{"formula": "m-HfO2(001)/a-SiO2 heterostructure", "case": "Si atom (bonded to 4 O at 1.59 to 1.71 Å; 2.3 Å from the defect's centre; 1.5 Å into the amorphous SiO2 from the interface) at interstitial H (charge +1; 3.3 Å into the amorphous SiO2 from the interface) in a stack", "xc": "HSE06", "remark": "one small model of the interface", "IAO partial charge on Si in the ground state [e]": 1.81}
{"formula": "cubic Sc2O3", "case": "N_O, μ_tot(q = +3) = 2 μB, μ_tot(q = +2) = 1 μB", "xc": "DD-r2SCAN", "remark": "one charge is never the lowest (negative U); such values missed their lab check", "vertical luminescence energy for conduction-band electron capture, initial defect charge +3 [eV]": 3.62, "vertical electron photoionization energy of the defect in charge state +2 [eV]": 6.44, "vertical PL energy, valence band hole captured by the defect at q = +2 [eV]": 0.27, "Franck-Condon photoionization energy for hole release from charge +3 [eV]": 3.09}
{"formula": "2H-WSe2", "sg": "P6_3/mmc, no. 194", "case": "H_i, μ_tot(q = +1) = 0 μB, μ_tot(q = 0) = 1 μB", "xc": "HISS", "remark": "such values missed their lab check", "E(q = +1, Req of q = 0) − E(q = +1, Req of q = +1) [eV]": 0.44, "S (q = +1, from the q = 0 geometry)": 25, "effective phonon energy ħΩ in charge state +1, along the +1/0 configuration coordinate [meV]": 17, "E(q = 0, Req of q = +1) − E(q = 0, Req of q = 0) [eV]": 0.31, "S (q = 0, from the q = +1 geometry)": 23, "effective phonon energy ħΩ in charge state 0, along the +1/0 configuration coordinate [meV]": 14}
{"formula": "a-InGaO (In:Ga = 3:1)", "case": "O atom (neighbours Ga at 1.86 Å (which has 4 O), In at 2.05 Å (4 O), In at 2.37 Å (6 O); 2.42 Å from the defect) at an O vacancy (charge 0; the missing O was bonded to 2 In and 1 Ga; nearest metals In at 1.6 Å, Ga at 1.6 Å, In at 2.3 Å, In at 3.2 Å and Ga at 3.5 Å), broadening width 1 eV, energies corrected to reproduce the experimental peak in ZnO", "xc": "r2SCAN with a full core hole", "remark": "such values missed their lab check; a learned potential made the glass", "oxygen K-edge photoabsorption onset (defined by σ reaching 0.25 Mb) [eV]": 530.89, "E_centroid (O K-edge XAS, 528–548 eV) [eV]": 538.45, "X-ray absorption peak energy Ep (O K edge, 1st of 4 peaks) [eV]": 531.8, "O K-edge absorption peak energy (2nd of 4 peaks) [eV]": 534.1, "hν at O K-edge XAS peak 3 of 4 [eV]": 537.3, "E_peak (O K-edge XAS, peak 4 of 4) [eV]": 540.4}
{"formula": "monoclinic HfO2", "case": "O_i-Nb_Hf pair, charge 0, spin 1/2, about C1 symmetry, nucleus: Nb with 7 O at 1.93 to 2.33 Å, part of the defect, 3.66 Å from the atom with the most spin", "xc": "r2SCAN on HSE06 geometries", "remark": "this charge is never the stable one", "spin density integrated over the atom's Voronoi cell [electrons]": -0.001}
{"formula": "heavily doped ZnSe (F-43m) with 3.12% substitution of Zn by Li ([Li] = 6.9×10²⁰ cm⁻³)", "case": "periodically doped with neutral impurities, r2SCAN cell parameters from before doping, excluding SOC", "xc": "HSE06 on r2SCAN geometries", "remark": "not checked against measurements", "change in VBM energy due to doping, with the host atom cores as reference [eV]": 0.071, "Bloch spectral weight of the VB edge [%]": 98, "Li character of the VBM [%]": 0.4, "doping-induced conduction band edge shift (aligned at the host cores) [eV]": 0.106, "CBM spectral weight [%]": 97, "lithium character of the conduction band edge [%]": 0.3}
{"formula": "β-Si3N4", "sg": "P63/m", "case": "C on Si's site next to Ti on Si's site, net spin 1 μB at charge -1 and 0 μB at charge -2, in a metastable form at charge -1", "xc": "DD-r2SCAN", "remark": "the spin is unsure; a lower electronic state was found; from an extrapolated curve; such barriers missed their lab check, and real ones can be far lower", "hole capture barrier Eb (classical, CCD, initial charge state q = -2) [eV]": 1.81}
{"formula": "amorphous indium gallium zinc oxide with an atomic ratio of In:Ga:Zn = 10:1:1", "case": "O atom (neighbours In at 2.06 Å (which has 5 O), In at 2.09 Å (6 O), In at 2.09 Å (6 O); 2.95 Å from the defect) at an O vacancy (charge 0; the missing O was bonded to 4 In; nearest metals In at 1.7 Å, In at 2.0 Å, In at 2.5 Å, In at 2.9 Å and Zn at 3.7 Å), broadening width 1 eV, energies corrected to reproduce the experimental peak in ZnO", "xc": "r2SCAN with half a core hole", "remark": "such values missed their lab check; a learned potential made the glass", "oxygen K-edge photoabsorption onset (defined by σ reaching 0.25 Mb) [eV]": 531.15, "E_centroid (O K-edge XAS, 528–548 eV) [eV]": 538.21, "X-ray absorption peak energy Ep (O K edge, 1st of 3 peaks) [eV]": 534.1, "O K-edge absorption peak energy (2nd of 3 peaks) [eV]": 538.3, "hν at O K-edge XAS peak 3 of 3 [eV]": 541.9}
{"formula": "diffusion of the pair of substitutional Mo and a vacancy on Al sites along the Σ5 (310)[001] symmetric tilt grain boundary in CsCl-type IrAl", "xc": "RPBE", "remark": "not checked against measurements", "[1-30] migration barrier [eV]": 4.59}
{"formula": "alpha-CaF2", "case": "Pt_i", "xc": "DD-RSH-CAM", "remark": "a lower state may be missing; this method missed its lab check on levels", "PL band width W(300 K) for electron capture by the +2 state [eV]": 0.97}
{"formula": "HfO2(001) thin-film capacitor (polar Pca21 phase, LaO-terminated LaNiO3(001) electrodes, short-circuited)", "case": "film thickness 8 cation planes, cubic perovskite LaNiO3 matched to the film, single-domain model with abrupt interfaces, polarization counted from cubic fluorite", "xc": "LDA on r2SCAN+rVV10 geometries", "remark": "the same calculation in r2SCAN+rVV10 missed its lab check; the electrode is strained by up to 6.6%; an electrode reconstructed; includes any change in the interface's bonding", "change in electron barrier height on polarisation reversal (pointing away from the electrode minus towards it) [eV]": 0.34}
{"formula": "tungsten vacancy close to the a-HfO2/ML-WSe2 interface", "case": "3.2 Å from interface 2 on the monolayer WSe2 side, 6-fold Se-coordinated site", "xc": "r2SCAN+rVV10", "remark": "one site in one model; the carrier is trapped on other atoms nearby; not converged with the cell's size; a broken-symmetry spin state; the same calculation in HSE06 missed its lab check", "defect effective U parameter centered on charge state -2 [eV]": 0.33, "defect effective U parameter centered on charge state -3 [eV]": 0.25}
{"formula": "amorphous In-Zn oxide (In:Zn = 2:1)", "case": "12 O atoms (those within 4 Å of the defect) at an O vacancy (charge +2; the missing O was bonded to 4 In; nearest metals In at 2.4 Å, In at 2.4 Å, In at 2.7 Å, In at 2.9 Å and Zn at 3.6 Å)", "xc": "r2SCAN", "remark": "not checked against measurements; a learned potential made the glass; without the cell's charged background, about 0.2 eV higher per unit of positive charge", "average initial-state O 1s core-level binding energy shift relative to the same atoms in the defect-free structure [eV]": 0.25}
{"formula": "bare monoclinic ZrO2(001)", "case": "ordered monolayer of the phosphonic acid C10H6F17O3P (R-PO(OH)2 → RPO3H* + H*, R = 1H,1H,2H,2H-perfluorodecyl, H* on a surface anion), 3.73 molecules per nm², 1 per cell", "xc": "rev-vdW-DF2", "remark": "this kind of calculation missed its lab check", "coating thickness t (highest atom of the surface before coating to highest atom of the monolayer, H ignored) [angstrom]": 14.6}
{"formula": "hexagonal GaN", "case": "Be_i-Cd_Ga pair, q = +1", "xc": "r2SCAN", "remark": "such values missed their lab check", "N 1s binding energy shift relative to defect-free bulk in the initial-state approximation (single atom 0.4 Å from the defect centre) [eV]": 0.55, "ΔEB(N 1s) relative to the perfect crystal (initial state, mean of 2 atoms 3.0 Å from the defect centre) [eV]": 1.02, "N 1s binding energy shift relative to defect-free bulk in the initial-state approximation (single atom 3.2 Å from the defect centre) [eV]": -0.22, "N 1s binding energy shift relative to defect-free bulk in the initial-state approximation (single atom 3.3 Å from the defect centre) [eV]": 0.44, "ΔEB(N 1s) relative to the perfect crystal (initial state, mean of 2 atoms 3.4 Å from the defect centre) [eV]": -0.29, "N 1s binding energy shift relative to defect-free bulk in the initial-state approximation (single atom 4.6 Å from the defect centre) [eV]": 0.51}
{"formula": "ligand-exchange pathway from SiF4 + SiCl4 to SiClF3 + SiCl3F in the gas phase", "xc": "transition-state theory with Eckart tunneling on PW6B95-D3(BJ)//ωB97X-D3(BJ)", "remark": "not checked against measurements", "decadic logarithm of the reaction rate constant in cm³ per molecule per second at 100 °C in the high-pressure limit": -37.6, "decadic logarithm of the reaction rate constant in cm³ per molecule per second at 200 °C in the high-pressure limit": -32.6, "decadic logarithm of the reaction rate constant in cm³ per molecule per second at 300 °C in the high-pressure limit": -29.3, "decadic logarithm of the reaction rate constant in cm³ per molecule per second at 400 °C in the high-pressure limit": -27.0}
{"formula": "unpassivated tetragonal W2N(001) slab with the β-Mo2N structure", "case": "ordered monolayer of the thiol C10H5F17S (R-SH → RS* + ½ H2, R = 1H,1H,2H,2H-perfluorodecyl), 2-molecule cell, 3.64 molecules/nm²", "xc": "optB88-vdW on rev-vdW-DF2 geometries", "remark": "not checked against measurements; the uncoated surface has a lower, rebuilt form", "reaction energy per molecule relative to the uncoated surface and gas-phase molecules (negative = favorable) [eV]": -3.33}
{"formula": "Ru", "sg": "P6_3/mmc, no. 194", "case": "brittle cleavage on a (0001) plane containing an interstitial hydrogen layer, 1 H per 3 primitive in-plane unit cells (planar density 5.26 × 10¹⁴ cm⁻²), electrically neutral cell, fracture plane between layers initially 2.13 Å apart", "xc": "r2SCAN", "cohesive stress at a rigid separation of 0.25 Å [GPa]": 29.8, "cohesive stress at a rigid separation of 0.45 Å [GPa]": 35.1, "cohesive stress at a rigid separation of 0.51 Å [GPa]": 35.4, "cohesive stress at a rigid separation of 0.65 Å [GPa]": 34.5, "cohesive stress at a rigid separation of 0.9 Å [GPa]": 29.9, "cohesive stress at a rigid separation of 1.4 Å [GPa]": 17.8}
{"formula": "zinc-blende ZnSe", "sg": "F-43m", "case": "Rh on Zn's site", "xc": "r2SCAN with HSE06 band edges", "E_ZPL (electron capture, initial charge +1) [eV]": 1.90, "lattice relaxation energy for electron capture by the +1 charge state [eV]": 0.20, "average phonon energy for electron capture in charge state +1 [meV]": 24, "lower-bound estimate of the Huang–Rhys parameter S for electron trapping in charge state +1": 8.5, "classical barrier for electron capture by multiphonon emission at a center of charge +1 [eV]": 3.63, "PL band width W(300 K) for electron capture by the +1 state [eV]": 0.25}
{"formula": "near-interfacial silicon vacancy in a SiO2/Si0.75Ge0.25 heterostructure ((110) orientation, Si0.75Ge0.25 strained in plane to match silicon)", "case": "8.7 Å deep in Si0.75Ge0.25 from interface 1, site coordinated by 3 Ge and 1 Si", "xc": "HSE06", "remark": "one site in one model; one charge is only metastable; not converged with the cell's size; this method missed its lab check", "position of the vertical +2 → +1 level above the top of the valence band of Si0.75Ge0.25 [eV]": -0.15, "relaxation energy after the vertical transition from charge +2 to +1 [eV]": 0.15, "position of the vertical +1 → +2 level above the top of the valence band of Si0.75Ge0.25 [eV]": -0.46, "relaxation energy after the vertical transition from charge +1 to +2 [eV]": 0.16, "mass-weighted distortion ΔQ (+2/+1) [amu^½ Å]": 4.9}
{"formula": "reactant complex (RC) of the protolysis BCl3(g) + CH3C(O)OH(g) → BCl2OC(CH3)(O)(g) + HCl(g)", "case": "multiplicity: singlet", "xc": "PBE0-D3(BJ)//ωB97X-D3(BJ)", "remark": "not checked against measurements", "relative enthalpy at 298 K (vs. separated reactants) [kJ/mol]": -60.1}
{"formula": "NH2-, OH- and NH-terminated amorphous Si2N2O (1.7, 3.4 and 3.4 per nm², respectively)", "case": "Hf atom (bonded to 4 Cl, and to 2 N of the surface) of intact adsorbed HfCl4, at a coverage of 0.85/nm²", "xc": "r2SCAN on r2SCAN+rVV10 geometries", "remark": "one small patch, and a learned potential made the glass; the surface is metastable, as it has a lower form", "ground-state Bader charge of Hf [e]": 2.43, "Bader charge on Hf in the core-hole state, including the charge of the hole [e]": 2.43, "ΔN_Bader of the adsorbate (core-hole state minus ground state, overestimates charge transfer)": 0.22}
{"formula": "glassy CaMgSi2O6", "case": "reaction Ca-O + NH3 → Ca-NH2 + H-O of one molecule with one Ca-O bond, one site picked for a low TS, d(Ca–O) = 2.38 Å, CN(attacked Ca) = 5 O, CN(leaving O) = 1 Si + 3 Ca, angles to the bond at O = 112°, 118°, 136°", "xc": "r2SCAN on r2SCAN+rVV10 geometries", "remark": "not checked against measurements; a learned potential made the glass; other bonds change too; the search is unsure in glasses with a metal", "pre-reactive complex energy relative to the separated reactants (free molecule and empty glass) [eV]": 0.25}
{"formula": "V-O bond breaking by H3PO4(aq) in V2O5 modeled as a VO(OH)2-OVO(OH)2 cluster", "case": "1 M etchant, 3 more waters treated explicitly, bond from the metal to the incoming group forms first", "xc": "LC-ωPBE-D3(BJ)/SMD//B3LYP-D4", "remark": "this method missed its lab check; in ωB97M-V/SMD it lies below a neighboring minimum, so is no barrier from that side; includes the metal's uptake of water; the metal may hold too few waters; forms with a further bridge, which can be much lower, were left out", "Gibbs free energy of the first transition state (V-O bond formation) relative to the separated reactants at 25 °C [kJ/mol]": 31.8}
{"formula": "BN", "sg": "F-43m, no. 216", "case": "Cr_B, μ_tot(q = 0) = 3 μB, μ_tot(q = -1) = 4 μB", "xc": "r2SCAN + one-dimensional multiphonon theory with HSE06 coupling", "remark": "the carrier changes its orbital on the way; from an extrapolated curve; such values missed their lab check badly, and real capture can be far faster", "direct NMP electron capture cross section, 300 K, charge state 0 [cm²]": 1.1e-15}
{"formula": "YAG (Al5Y3O12)", "sg": "Ia-3d, no. 230", "case": "Cu_Y", "xc": "HSE06", "remark": "this charge state isn't settled", "shortest Cu–O bond length, q = +3 [angstrom]": 1.83, "displacement of Cu from the lattice site in charge state +3 [angstrom]": 1.02, "shortest Cu–O bond length, q = +1 [angstrom]": 1.90, "displacement of Cu from the lattice site in charge state +1 [angstrom]": 0.86, "shortest Cu–O bond length, q = 0 [angstrom]": 1.91, "displacement of Cu from the lattice site in charge state 0 [angstrom]": 0.82}
{"formula": "monoclinic Ga2O3", "case": "Vac_O-Ca_Ga pair, O site: 3-fold Ga coordination, mean distance 1.91 Å, Ga site: 6-fold O coordination, mean distance 2.00 Å, net moment 1 μB (q = +2) and 0 μB (q = +1), metastable geometry for q = +2", "xc": "DD-r2SCAN", "remark": "the carrier changes its orbital on the way; the host also self-traps holes; such barriers missed their lab check, and real ones can be far lower", "Marcus barrier height for hole trapping at the defect with charge +1 [eV]": 0.02}
{"formula": "polar orthorhombic (Pca2_1) HfO2, Mg on 3.12% of cation sites, compensating O vacancies on 1.56% of O sites, uncompensated O vacancies on 1.56% of O sites", "case": "σ = 0, Hf31MgO62 SQS (one configuration), homogeneous P reversal through Pbcm, O anions traversing the metal planes", "xc": "PBEsol", "remark": "not checked against measurements", "ferroelectric switching energy barrier [meV per formula unit]": 158.1, "total energy change on polarization reversal with the dopant configuration frozen [meV per formula unit]": 9.3, "½ΔP on switching, c-axis component [μC cm⁻²]": 66.4}
{"formula": "CH3CHNH(ads) → CH3CNH(ads) + H(ads) on the Pt(111) surface", "xc": "harmonic transition-state theory on rev-vdW-DF2", "remark": "this method missed its lab check on barriers", "200 °C forward rate constant, log10(k/s⁻¹)": 8.3, "300 °C forward rate constant, log10(k/s⁻¹)": 9.3, "400 °C forward rate constant, log10(k/s⁻¹)": 10.0, "log10 of the site-normalized backward rate constant in s⁻¹ at unit coverages, 300 °C": 3.5, "log10 of the reaction probability per gas-surface collision at 300 °C": 0.0}
{"formula": "alpha-Sb2Te3", "case": "Mn_Sb", "xc": "DD-RSH-CAM", "remark": "this charge state isn't settled", "shortest Mn–Te bond length, q = -1 [angstrom]": 2.94, "displacement of Mn from the lattice site in charge state -1 [angstrom]": 0.13}
{"formula": "reaction Ni(tmeda)Cl* + Al(CH3)3Cl* → Ni(tmeda)(CH3)Cl* + Al(CH3)2Cl* on Al-terminated Ni2Al3(10-11)", "case": "tmeda: tetramethylethylenediamine", "xc": "RPBE//rev-vdW-DF2", "remark": "this method puts whole depositions too far uphill; a bond is so stretched that an adsorbate may be little more than its pieces", "reaction energy at infinite separation of the adsorbed species [eV]": 0.32}
{"formula": "alpha-quartz SiO2", "sg": "P3221", "case": "Ga on Si's site next to interstitial Na, charge +1, spin 1/2, about C1 symmetry, nucleus: Si with 4 O at 1.59 to 1.70 Å, 1.7 Å from the atom with the most spin", "xc": "DD-PBE0 on HSE06 geometries", "remark": "HSE06, which gave the structure, may spread the hole too far", "spin density integrated over the atom's Voronoi cell [electrons]": -0.009}